PdSnTe$_4$ (space group C2/m) by r2SCAN+D3(BJ) -> min. optical phonon freq. at Γ (imag. as negative) 55.10 1/cm
Ag$_5$F$_4$Br (space group I4/m) by DFT (r2SCAN) -> cell volume per atom 16 Å3/atom